Calculated properties

With PW6B95-D3(BJ)//ωB97X-D3(BJ), we obtain for the gas-phase protolysis Rh(EtCp)(cod) + HCOOH → Rh(HCOO)(cod) + EtCpH (EtCpH: 1-ethylcyclopentadiene, cod: 1,5-cyclooctadiene) (remark: the same calculation in ωB97M-V missed its lab check on activation energies; part of the path wasn't followed, so the barrier may be higher) an activation enthalpy at 298 K (from separated reactants, singlet path) of 103.9 kJ/mol. With r2SCAN-D4//ωB97X-D3(BJ), we obtain for the gas-phase ligand-exchange reaction GaH2(C2H5) + SiH4 → GaH3 + SiH3CH2CH3 (remark: not checked against measurements) an activation enthalpy at 298 K (from separated reactants, singlet path) of 93.2 kJ/mol. Calculations on the homogeneous gas reaction in which MoBr4 oxidatively adds CH3OH to afford MoH(CH3O)Br4 with ωB97M-V//ωB97X-D3(BJ) (remark: this method missed its lab check on activation energies; spin-contaminated) yield an activation enthalpy at 298 K (from separated reactants, singlet path) of 210.4 kJ/mol. Calculations on the gas-phase abstraction Ti(N(CH3)2)2Cl2 + SiH3 → Ti(N(CH3)2)2Cl + SiH3Cl with PW6B95-D3(BJ)//ωB97X-D3(BJ) (remark: the same calculation in ωB97M-V missed its lab check on activation energies) yield an activation enthalpy at 298 K (from separated reactants, doublet path) of -8.9 kJ/mol.